First-principles data

[r2SCAN] Li3Pb (space group Fm-3m): bulk modulus K = 27 GPa
[r2SCAN] cubic Li6O(PO4)Br (space group F-43m): me* = 0.56 m₀